According to SCAN, hexagonal PdSe in P6_3/mmc, hexagonal (remark: doubtful: it includes the strain energy of another functional's geometry) has a relative energy E_rel (reference: P42/m structure) of 110.5 meV atom⁻¹.